Relaxed structures from a DFT study of Se on Si's site next to interstitial O in Si (Fd-3m)

They can include metastable forms and reference structures, such as a clean host or a free molecule. Learned potentials proposed many of the starting structures, and made any amorphous part.

A periodic cell (OSeSi255, charge +2), relaxed in HSE06:
257
Lattice="-10.8781 10.8781 10.8781 10.8781 -10.8781 10.8781 10.8781 10.8781 -10.8781" pbc="T T T"
Si 9.516 9.515 -9.516
Si 8.159 10.872 -8.156
Si 14.937 6.817 -6.805
Si 6.798 9.516 -6.797
Si 12.231 9.521 -6.804
Si 9.524 12.229 -6.802
Si 6.825 14.927 -6.802
Si 8.154 8.154 -5.441
Si 13.584 8.168 -5.444
Si 5.441 10.874 -5.435
Si 10.877 10.874 -5.442
Si 8.175 13.579 -5.435
Si 5.485 16.267 -5.429
Si 9.518 4.08 -4.079
Si 6.796 6.797 -4.078
Si 12.234 6.798 -4.087
Si 4.08 9.518 -4.077
Si 9.515 9.517 -4.084
Si 6.8 12.236 -4.077
Si 4.079 14.95 -4.077
Si 5.434 2.715 -2.716
Si 16.295 2.727 -2.707
Si 8.153 5.436 -2.721
Si 13.587 5.432 -2.731
Si 10.868 8.149 -2.73
Si 5.438 8.158 -2.719
Si 2.721 10.878 -2.718
Si 8.158 10.871 -2.718
Si 5.44 13.593 -2.715
Si 2.722 16.321 -2.723
Si 4.075 1.357 -1.357
Si 12.24 4.049 -1.386
Si 6.797 4.079 -1.359
Si 17.676 4.077 -1.36
Si 4.082 6.796 -1.362
Si 9.514 6.797 -1.36
Si 1.363 9.519 -1.36
Si 6.796 9.519 -1.358
Si 4.079 12.237 -1.358
Si 6.797 14.957 -1.359
Si 4.075 17.678 -1.357
Si 20.38 1.372 -1.33
Si 1.363 4.128 -1.308
Si 1.353 20.396 -1.347
Si -0.006 0.004 0.009
Si 5.436 -0.001 0.002
Si 16.3 0 0.016
Si 2.719 2.723 0.006
Si 8.153 2.715 -0.002
Si 13.59 2.705 -0.004
Si 19.023 2.727 0.021
Si 5.438 5.438 0
Si 10.867 5.389 -0.047
Si 16.317 5.429 -0.001
Si -0.002 5.471 0.033
Si 13.581 8.121 -0.048
Si 2.72 8.157 -0.001
Si 8.152 8.158 0.002
Si 10.864 10.842 -0.024
Si 0.006 10.881 -0.002
Si 5.436 10.877 0.002
Si 2.719 13.6 -0.004
Si 8.154 13.593 0.004
Si 5.438 16.316 0
Si 2.717 19.036 0.005
Si 14.968 4.05 1.348
Si 12.263 6.705 1.291
Si 4.079 -1.361 1.36
Si 9.515 -1.36 1.358
Si 14.947 -1.362 1.369
Si 1.361 1.36 1.363
Si 6.796 1.359 1.359
Si 12.232 1.352 1.36
Si 17.672 1.351 1.368
Si -1.355 4.081 1.366
Si 4.081 4.08 1.363
Si 9.515 4.072 1.359
Si 1.365 6.817 1.379
Si 6.795 6.8 1.363
Si -1.348 9.521 1.36
Si 4.078 9.517 1.359
Si 9.506 9.527 1.368
Si 1.362 12.24 1.358
Si 6.795 12.236 1.363
Si -1.356 14.959 1.358
Si 4.075 14.958 1.357
Si 1.356 17.675 1.36
Si 10.871 8.048 2.588
Si 10.876 -2.716 2.718
Si 16.318 -2.718 2.718
Si 2.72 -0.001 2.719
Si 8.156 0 2.717
Si 13.592 -0.002 2.724
Si 0.003 2.718 2.723
Si 5.442 2.722 2.719
Si 10.873 2.711 2.716
Si 16.32 2.705 2.727
Si -2.709 5.432 2.729
Si 2.721 5.44 2.722
Si 8.161 5.442 2.716
Si 13.609 5.394 2.707
Si 0.004 8.168 2.732
Si 5.433 8.158 2.72
Si -2.701 10.881 2.719
Si 2.719 10.877 2.718
Si 8.146 10.887 2.745
Si 0.003 13.599 2.716
Si 5.432 13.601 2.719
Si 2.716 16.318 2.717
Si -0.004 19.033 2.718
Si 12.407 9.188 3.909
Si 9.516 -4.075 4.075
Si 14.959 -4.073 4.082
Si 6.798 -1.359 4.075
Si 12.236 -1.361 4.08
Si 4.08 1.362 4.076
Si 9.515 1.356 4.079
Si 14.956 1.352 4.084
Si 1.361 4.08 4.079
Si 6.802 4.082 4.08
Si 12.238 4.06 4.078
Si 15.025 6.705 4.053
Si -1.353 6.798 4.082
Si 4.078 6.797 4.082
Si 9.529 6.795 4.087
Si -4.051 9.513 4.074
Si 1.364 9.521 4.085
Si 6.785 9.518 4.085
Si -1.351 12.241 4.082
Si 4.075 12.239 4.077
Si 9.383 12.338 4.129
Si -4.078 14.96 4.089
Si 1.359 14.958 4.077
Si 6.747 15.006 4.075
Si -1.364 17.674 4.079
Si 5.405 -5.407 5.44
Si 16.311 -5.438 5.439
Si 8.158 -2.715 5.434
Si 13.598 -2.716 5.44
Si 5.44 0.003 5.432
Si 10.88 0.001 5.436
Si 2.722 2.721 5.435
Si 8.16 2.72 5.435
Si 13.6 2.711 5.443
Si 0.004 5.436 5.442
Si 5.443 5.442 5.438
Si 10.884 5.425 5.432
Si -2.71 8.149 5.449
Si 2.72 8.155 5.442
Si 8.162 8.174 5.436
Si 0.002 10.874 5.439
Si 5.429 10.882 5.444
Si -2.715 13.597 5.437
Si 2.715 13.596 5.435
Si -0.004 16.314 5.434
Si 10.865 -5.425 5.451
Si -5.416 10.842 5.452
Si 8.063 13.689 5.478
Si 9.497 -6.766 6.819
Si 6.795 -4.071 6.79
Si 12.241 -4.075 6.8
Si 4.078 -1.357 6.786
Si 9.527 -1.363 6.789
Si 1.356 1.363 6.789
Si 6.8 1.359 6.793
Si 12.237 1.356 6.801
Si -1.361 4.08 6.798
Si 4.08 4.081 6.794
Si 9.517 4.076 6.799
Si -4.08 6.797 6.802
Si 1.359 6.796 6.802
Si 6.805 6.8 6.794
Si 12.229 6.795 6.787
Si -6.808 9.527 6.81
Si -1.356 9.517 6.801
Si 4.076 9.515 6.8
Si -4.075 12.248 6.802
Si 1.362 12.229 6.792
Si 6.768 12.25 6.815
Si -6.795 14.948 6.795
Si 4.072 14.959 6.793
Si 9.452 9.535 6.864
Si 5.44 -2.712 8.143
Si 2.719 0.003 8.139
Si 8.176 0.007 8.14
Si 5.446 2.727 8.15
Si -0.005 13.579 8.142
Si 8.143 -5.414 8.173
Si 13.593 -5.44 8.158
Si 10.882 -2.715 8.158
Si 0.001 2.719 8.153
Si 10.881 2.72 8.156
Si -2.719 5.437 8.163
Si 2.725 5.437 8.16
Si 8.163 5.442 8.153
Si -5.442 8.158 8.164
Si 0.001 8.154 8.162
Si 5.442 8.16 8.155
Si 10.88 8.174 8.154
Si -2.722 10.871 8.158
Si 2.716 10.872 8.157
Si 8.109 10.904 8.207
Si 10.838 -8.067 8.253
Si 4.1 -4.098 9.491
Si 9.526 -4.071 9.521
Si 1.364 -1.365 9.489
Si 6.831 -1.372 9.485
Si -1.364 1.37 9.513
Si 4.079 1.358 9.496
Si 9.524 1.359 9.516
Si 1.349 4.082 9.516
Si 6.801 4.082 9.515
Si 12.236 4.082 9.514
Si -1.362 6.797 9.52
Si 4.08 6.801 9.516
Si 9.523 6.8 9.511
Si -4.082 9.519 9.52
Si 1.357 9.516 9.518
Si 6.772 9.518 9.544
Si -1.363 12.236 9.516
Si 4.07 12.229 9.522
Si 5.497 0.027 10.819
Si 8.174 -2.712 10.876
Si 2.746 2.734 10.867
Si 8.166 2.727 10.87
Si -0.001 5.44 10.883
Si 5.445 5.446 10.871
Si 10.878 5.442 10.873
Si -2.721 8.158 10.878
Si 2.72 8.16 10.876
Si 8.161 8.16 10.874
Si -0.005 10.874 10.875
Si 4.235 -1.481 12.081
Si 6.825 -4.098 12.216
Si 1.275 1.428 12.163
Si 6.82 1.358 12.237
Si -1.357 4.07 12.233
Si 4.075 4.101 12.241
Si -4.078 6.796 12.234
Si 1.356 6.805 12.236
Si 6.8 6.801 12.236
Se 2.846 -0.054 13.47
Si 5.486 -2.757 13.613
Si 5.449 2.734 13.57
Si -2.72 5.438 13.601
Si 8.156 5.437 13.591
Si 2.715 5.454 13.601
Si -5.439 8.157 13.596
Si -0.026 2.721 13.661
Si 4.153 1.428 15.042
Si 1.352 4.104 14.964
O 0.812 -0.466 15.505
Si 2.85 -2.83 16.323
Si 2.655 2.721 16.342
Si -0.227 0.26 16.543
Si 1.308 1.46 17.811
Si 2.693 0.009 19.048

A periodic cell (OSeSi255, charge +1, net moment 1 μB), relaxed in HSE06:
257
Lattice="-10.8781 10.8781 10.8781 10.8781 -10.8781 10.8781 10.8781 10.8781 -10.8781" pbc="T T T"
Si 10.88 10.874 -10.87
Si 9.517 9.516 -9.514
Si 10.877 8.157 -8.157
Si 8.159 10.877 -8.156
Si 9.516 6.798 -6.798
Si 14.951 6.802 -6.802
Si 6.8 9.519 -6.797
Si 12.236 9.517 -6.799
Si 6.803 14.951 -6.798
Si 5.443 5.448 -5.438
Si 8.161 8.161 -5.438
Si 13.594 8.158 -5.441
Si 5.441 10.879 -5.438
Si 9.517 4.08 -4.08
Si 6.803 6.805 -4.077
Si 12.237 6.796 -4.083
Si 4.079 9.523 -4.08
Si 9.521 9.519 -4.079
Si 6.8 12.238 -4.078
Si 4.088 4.13 -4.036
Si 13.592 5.389 -2.768
Si 5.441 2.722 -2.72
Si 8.161 5.441 -2.719
Si 2.717 5.469 -2.693
Si 5.436 8.162 -2.722
Si 10.881 8.161 -2.719
Si 2.72 10.881 -2.72
Si 8.16 10.878 -2.719
Si 5.439 13.599 -2.722
Si 2.723 16.308 -2.712
Si 4.086 1.368 -1.352
Si 9.516 1.36 -1.362
Si 6.803 4.082 -1.359
Si 12.237 4.073 -1.364
Si 17.69 4.055 -1.373
Si 14.991 6.71 -1.447
Si 9.522 6.803 -1.359
Si 1.361 9.524 -1.358
Si 6.793 9.523 -1.366
Si 4.077 12.242 -1.362
Si 1.355 14.951 -1.355
Si 20.396 1.352 -1.35
Si 1.367 4.09 -1.346
Si 4.082 6.817 -1.344
Si 13.64 8.057 -0.124
Si 5.442 0.002 0.003
Si 10.876 0.001 -0.002
Si 16.309 0.001 0.007
Si 2.723 2.721 0.006
Si 8.16 2.721 -0.001
Si 13.594 2.715 -0.003
Si 19.041 2.709 0.005
Si 0.006 5.44 0.008
Si 5.439 5.44 0.001
Si 10.877 5.442 0
Si 16.335 5.406 -0.018
Si 2.717 8.168 0.007
Si 8.148 8.156 -0.009
Si 0 10.881 0
Si 5.435 10.88 -0.004
Si 2.718 13.595 0.002
Si -0.002 16.315 0.002
Si 12.283 6.793 1.332
Si 9.489 9.543 1.34
Si 4.078 -1.356 1.36
Si 9.518 -1.355 1.36
Si 14.954 -1.36 1.362
Si 1.371 1.35 1.362
Si 6.8 1.364 1.361
Si 12.236 1.358 1.359
Si 17.677 1.355 1.363
Si -1.328 4.048 1.358
Si 4.082 4.082 1.364
Si 9.522 4.079 1.36
Si 14.965 4.068 1.351
Si 1.363 6.802 1.365
Si 6.798 6.799 1.361
Si -1.354 9.514 1.356
Si 4.078 9.522 1.36
Si 1.358 12.237 1.361
Si 6.79 12.246 1.352
Si 4.075 14.96 1.357
Si 1.356 17.676 1.361
Si 10.77 8.065 2.607
Si 5.431 -2.71 2.721
Si 10.879 -2.713 2.717
Si 16.319 -2.716 2.719
Si 2.722 -0.005 2.723
Si 8.158 0.003 2.719
Si 13.598 0.001 2.719
Si 0.019 2.701 2.724
Si 5.437 2.717 2.72
Si 10.877 2.717 2.719
Si 16.319 2.715 2.722
Si -2.672 5.389 2.724
Si 2.72 5.44 2.722
Si 8.151 5.43 2.715
Si 13.604 5.425 2.713
Si 0.001 8.158 2.723
Si 5.433 8.156 2.717
Si -2.711 10.877 2.715
Si 2.715 10.873 2.716
Si 8.137 10.885 2.72
Si -0.002 13.599 2.717
Si 5.432 13.6 2.715
Si -2.721 16.318 2.72
Si 2.717 16.318 2.718
Si 9.514 -4.066 4.073
Si 14.961 -4.072 4.081
Si 6.797 -1.354 4.077
Si 12.241 -1.358 4.076
Si -1.358 1.357 4.08
Si 4.078 1.36 4.08
Si 9.517 1.36 4.081
Si 14.957 1.358 4.08
Si 1.362 4.079 4.081
Si 6.793 4.074 4.083
Si 12.24 4.073 4.076
Si -1.357 6.796 4.079
Si 4.078 6.798 4.082
Si 9.502 6.779 4.092
Si 1.359 9.517 4.081
Si 6.788 9.516 4.078
Si -1.358 12.239 4.078
Si 4.077 12.228 4.067
Si 9.472 12.28 4.064
Si -4.079 14.959 4.081
Si 1.357 14.957 4.076
Si 6.784 14.968 4.071
Se 12.104 9.582 4.212
Si 10.867 -5.414 5.449
Si 8.161 -2.712 5.432
Si 13.6 -2.713 5.437
Si 0.001 -0.001 5.44
Si 5.439 0.003 5.439
Si 10.884 0.003 5.432
Si -2.717 2.716 5.442
Si 2.721 2.721 5.44
Si 8.155 2.717 5.442
Si 13.598 2.717 5.44
Si -5.439 5.441 5.439
Si 0.002 5.439 5.441
Si 5.436 5.437 5.44
Si 10.879 5.428 5.437
Si -2.721 8.161 5.436
Si 2.717 8.157 5.44
Si 8.147 8.158 5.436
Si -0.001 10.877 5.438
Si 5.431 10.874 5.437
Si -2.719 13.597 5.436
Si 2.714 13.58 5.419
Si -0.003 16.317 5.437
Si 5.43 16.319 5.432
Si 8.13 13.617 5.453
Si 10.73 11.019 5.585
Si 9.517 -6.793 6.799
Si 6.809 -4.086 6.78
Si 12.243 -4.066 6.802
Si 4.082 -1.364 6.792
Si 9.53 -1.359 6.786
Si 1.36 1.361 6.796
Si 6.794 1.359 6.804
Si 12.236 1.36 6.8
Si -1.36 4.08 6.799
Si 4.078 4.078 6.802
Si 9.514 4.075 6.802
Si 14.956 4.079 6.795
Si -4.08 6.803 6.795
Si 1.359 6.799 6.8
Si 6.795 6.794 6.801
Si 12.224 6.778 6.815
Si -6.78 9.542 6.827
Si -1.361 9.519 6.796
Si 4.075 9.516 6.799
Si 9.474 9.5 6.842
Si -4.078 12.237 6.794
Si 1.358 12.236 6.796
Si 6.788 12.23 6.799
Si 4.081 14.926 6.767
Si 5.451 -2.732 8.133
Si 2.723 -0.001 8.149
Si 8.176 -0.001 8.14
Si 10.864 -8.14 8.186
Si 8.159 -5.439 8.157
Si 10.885 -2.712 8.156
Si 0.002 2.719 8.157
Si 5.432 2.718 8.167
Si 10.875 2.717 8.162
Si -2.72 5.441 8.156
Si 2.719 5.44 8.159
Si 8.157 5.437 8.16
Si -5.43 8.156 8.169
Si -0.002 8.161 8.155
Si 5.436 8.158 8.159
Si 10.88 8.158 8.169
Si -8.16 10.885 8.179
Si -2.72 10.878 8.156
Si 2.716 10.877 8.157
Si 8.134 10.883 8.183
Si -0.004 13.595 8.156
Si 5.433 13.587 8.153
Si 9.536 -4.086 9.507
Si 1.382 -1.367 9.513
Si 6.835 -1.383 9.482
Si 4.074 1.348 9.524
Si -1.356 1.359 9.516
Si 9.512 1.359 9.522
Si -4.081 4.082 9.514
Si 1.358 4.081 9.517
Si 6.794 4.078 9.522
Si -6.801 6.799 9.518
Si -1.362 6.805 9.513
Si 4.077 6.799 9.519
Si 9.515 6.794 9.522
Si -9.518 9.516 9.529
Si -4.073 9.523 9.524
Si 1.357 9.519 9.517
Si 6.784 9.513 9.532
Si 4.075 12.233 9.518
Si 5.489 -0.014 10.828
Si 8.183 -2.732 10.865
Si 0.008 -0.005 10.876
Si -2.72 2.722 10.875
Si 2.721 2.727 10.885
Si 8.15 2.718 10.884
Si -5.44 5.44 10.877
Si -0.002 5.448 10.874
Si 5.438 5.442 10.878
Si -8.157 8.156 10.883
Si -2.717 8.162 10.881
Si 2.719 8.162 10.875
Si 8.158 8.158 10.881
Si 4.281 -1.612 12.035
Si 6.885 -4.168 12.204
Si 6.792 1.348 12.243
Si 1.244 1.471 12.233
Si -1.404 4.13 12.228
Si 4.073 4.09 12.243
Si 9.514 4.078 12.238
Si -4.096 6.817 12.234
Si 1.357 6.807 12.234
Si 6.798 6.799 12.24
O 3.237 -0.914 13.078
Si 5.562 -2.821 13.554
Si 5.431 2.727 13.595
Si -0.067 2.809 13.618
Si -2.747 5.469 13.6
Si 2.718 5.455 13.599
Si 2.523 0.329 13.793
Si 4.107 -4.086 14.911
Si 6.803 -1.367 14.935
Si 1.348 4.119 14.969
Si 4.082 1.47 15.072
Si 5.44 -0.005 16.309
Si 2.833 -2.815 16.425
Si 2.699 2.808 16.383
Si 1.374 1.401 17.722

A periodic cell (OSeSi255), relaxed in HSE06:
257
Lattice="-10.8781 10.8781 10.8781 10.8781 -10.8781 10.8781 10.8781 10.8781 -10.8781" pbc="T T T"
Si 9.519 9.515 -9.517
Si 10.878 8.157 -8.157
Si 8.161 10.876 -8.157
Si 9.518 6.801 -6.798
Si 14.95 6.803 -6.803
Si 6.8 9.519 -6.797
Si 12.235 9.516 -6.799
Si 6.804 14.946 -6.795
Si 5.444 5.449 -5.437
Si 10.875 5.439 -5.44
Si 8.162 8.162 -5.437
Si 13.593 8.157 -5.44
Si 5.44 10.88 -5.438
Si 8.163 13.591 -5.436
Si 9.516 4.079 -4.08
Si 6.804 6.805 -4.077
Si 12.236 6.796 -4.08
Si 9.521 9.519 -4.076
Si 6.801 12.237 -4.076
Si 4.087 4.129 -4.038
Si 13.592 5.388 -2.765
Si 5.44 2.722 -2.72
Si 8.162 5.443 -2.717
Si 2.717 5.469 -2.692
Si 5.433 8.163 -2.724
Si 10.88 8.161 -2.715
Si 2.719 10.882 -2.72
Si 8.16 10.878 -2.717
Si 5.437 13.6 -2.723
Si 2.717 16.304 -2.71
Si 4.084 1.366 -1.353
Si 6.802 4.082 -1.358
Si 12.234 4.068 -1.366
Si 17.689 4.054 -1.373
Si 14.986 6.712 -1.441
Si 9.522 6.803 -1.354
Si 1.36 9.524 -1.358
Si 6.79 9.521 -1.369
Si 4.077 12.241 -1.361
Si 1.356 14.945 -1.35
Si 4.076 17.678 -1.365
Si 1.366 4.092 -1.344
Si 4.083 6.816 -1.344
Si 13.635 8.056 -0.115
Si 5.442 0.002 0.003
Si 10.876 0.002 -0.002
Si 16.311 -0.001 0.005
Si 2.724 2.722 0.006
Si 8.161 2.722 0.001
Si 13.595 2.714 -0.003
Si 19.043 2.707 0.002
Si 0.006 5.442 0.009
Si 5.441 5.442 0.003
Si 10.881 5.439 0.001
Si 16.332 5.405 -0.016
Si 2.718 8.168 0.008
Si 8.149 8.162 -0.009
Si -0.002 10.88 0.001
Si 5.435 10.88 -0.004
Si 2.716 13.591 0.006
Si -0.002 16.314 0.002
Si 0.004 21.75 0.003
Si 12.271 6.789 1.333
Si 9.491 9.533 1.342
Si 4.077 -1.356 1.358
Si 9.52 -1.356 1.362
Si 14.954 -1.36 1.362
Si 1.371 1.35 1.359
Si 6.799 1.363 1.361
Si 12.236 1.359 1.36
Si 17.677 1.355 1.362
Si -1.33 4.049 1.357
Si 4.082 4.082 1.363
Si 9.521 4.081 1.361
Si 14.962 4.068 1.354
Si 1.363 6.803 1.366
Si 6.803 6.8 1.362
Si -1.357 9.513 1.358
Si 4.08 9.522 1.362
Si 1.357 12.234 1.364
Si 6.791 12.245 1.354
Si 4.075 14.96 1.357
Si 1.357 17.677 1.358
Si 10.749 8.043 2.595
Si 5.43 -2.71 2.72
Si 10.88 -2.714 2.718
Si 16.319 -2.717 2.719
Si 2.72 -0.006 2.723
Si 8.159 0.004 2.719
Si 13.597 0.001 2.719
Si 0.019 2.701 2.723
Si 5.432 2.713 2.722
Si 10.877 2.72 2.72
Si 16.319 2.714 2.721
Si -2.675 5.388 2.725
Si 2.721 5.44 2.722
Si 8.148 5.426 2.721
Si 13.605 5.433 2.711
Si 0 8.157 2.724
Si 5.437 8.156 2.717
Si -2.715 10.876 2.717
Si 2.715 10.872 2.718
Si 8.144 10.887 2.717
Si -0.003 13.598 2.718
Si 5.432 13.6 2.714
Si -2.718 16.321 2.721
Si 2.716 16.318 2.717
Si 9.514 -4.068 4.074
Si 14.96 -4.073 4.081
Si 6.796 -1.354 4.078
Si 12.239 -1.358 4.077
Si -1.356 1.355 4.08
Si 4.074 1.356 4.081
Si 9.517 1.362 4.082
Si 14.956 1.359 4.08
Si 1.362 4.079 4.081
Si 6.788 4.067 4.082
Si 12.239 4.081 4.077
Si -1.36 6.796 4.08
Si 4.08 6.799 4.081
Si 9.498 6.773 4.084
Si 1.359 9.516 4.081
Si 6.796 9.516 4.077
Si -1.36 12.238 4.079
Si 4.079 12.228 4.067
Si -4.076 14.963 4.08
Si 1.357 14.957 4.076
Si 6.782 14.97 4.072
Se 12.1 9.582 4.216
Si 10.868 -5.418 5.448
Si 8.159 -2.713 5.433
Si 13.598 -2.714 5.437
Si 0.002 -0.002 5.44
Si 5.437 0.002 5.44
Si 10.882 0.003 5.434
Si 2.72 2.72 5.441
Si 8.153 2.716 5.444
Si 13.596 2.72 5.439
Si 0 5.439 5.441
Si 5.436 5.435 5.44
Si 10.875 5.435 5.441
Si -2.725 8.161 5.436
Si 2.717 8.157 5.438
Si 8.155 8.154 5.436
Si -0.002 10.876 5.436
Si 5.435 10.872 5.434
Si -2.721 13.598 5.437
Si 2.715 13.579 5.419
Si 8.131 13.614 5.446
Si 5.429 16.32 5.432
Si 9.518 -6.799 6.798
Si 6.807 -4.086 6.783
Si 12.242 -4.068 6.802
Si 4.08 -1.365 6.795
Si 9.526 -1.358 6.79
Si 14.954 -1.356 6.796
Si 1.359 1.36 6.798
Si 6.793 1.359 6.805
Si 12.235 1.362 6.8
Si -1.36 4.079 6.8
Si 4.077 4.079 6.802
Si 9.515 4.075 6.801
Si 14.955 4.081 6.795
Si -4.086 6.803 6.794
Si 1.358 6.8 6.798
Si 6.797 6.794 6.798
Si 12.232 6.773 6.818
Si -6.782 9.533 6.825
Si -1.364 9.519 6.795
Si 4.077 9.515 6.798
Si 9.484 9.503 6.832
Si -4.083 12.236 6.792
Si 1.358 12.233 6.794
Si 6.793 12.228 6.796
Si 4.081 14.927 6.768
Si 5.448 -2.734 8.138
Si 8.169 -0.003 8.147
Si 10.87 -8.142 8.185
Si 8.161 -5.442 8.155
Si 10.883 -2.713 8.157
Si 2.721 -0.002 8.153
Si 0.001 2.72 8.159
Si 5.431 2.719 8.168
Si 10.873 2.716 8.163
Si -2.723 5.443 8.154
Si 2.717 5.443 8.156
Si 8.158 5.437 8.158
Si -5.431 8.162 8.167
Si -0.003 8.162 8.154
Si 5.437 8.156 8.157
Si 10.88 8.154 8.161
Si -8.157 10.887 8.172
Si -2.723 10.878 8.156
Si 2.717 10.876 8.156
Si 8.141 10.878 8.176
Si -0.004 13.591 8.153
Si 5.436 13.585 8.151
Si 9.533 -4.086 9.509
Si 1.378 -1.365 9.519
Si 6.824 -1.381 9.492
Si -1.354 1.358 9.521
Si 4.072 1.351 9.525
Si 9.511 1.359 9.523
Si -4.081 4.082 9.514
Si 1.358 4.085 9.514
Si 6.795 4.078 9.521
Si -1.363 6.805 9.513
Si 4.078 6.799 9.517
Si 9.518 6.794 9.519
Si -9.517 9.516 9.52
Si -4.071 9.521 9.527
Si 1.357 9.519 9.516
Si 6.787 9.512 9.529
Si -1.364 12.237 9.515
Si 4.076 12.233 9.517
Si 9.52 12.228 9.523
Si 5.476 -0.01 10.84
Si 8.178 -2.734 10.868
Si 0.008 -0.002 10.886
Si -2.72 2.722 10.876
Si 2.717 2.73 10.881
Si 8.149 2.719 10.885
Si -5.443 5.442 10.875
Si -0.003 5.449 10.872
Si 5.437 5.442 10.879
Si -8.157 8.156 10.879
Si -2.716 8.163 10.883
Si 2.719 8.161 10.875
Si 8.159 8.156 10.879
Si 4.263 -1.606 12.053
Si 6.879 -4.166 12.208
Si 6.792 1.351 12.244
Si 1.258 1.473 12.233
Si -1.402 4.129 12.229
Si 4.074 4.087 12.242
Si 9.514 4.079 12.239
Si -4.096 6.816 12.234
Si 1.357 6.805 12.234
Si 6.799 6.799 12.238
O 3.216 -0.926 13.1
Si 5.553 -2.822 13.559
Si 5.435 2.73 13.6
Si -0.065 2.802 13.612
Si -2.748 5.469 13.599
Si 2.717 5.451 13.599
Si 2.507 0.335 13.809
Si 4.105 -4.089 14.923
Si 6.797 -1.365 14.938
Si -1.402 1.401 14.942
Si 1.349 4.112 14.968
Si 4.083 1.473 15.058
Si 5.437 -5.439 16.313
Si 5.43 -0.002 16.308
Si 2.844 -2.835 16.445
Si 2.704 2.802 16.381
Si -0.144 0.155 16.461
Si 1.374 1.401 17.718
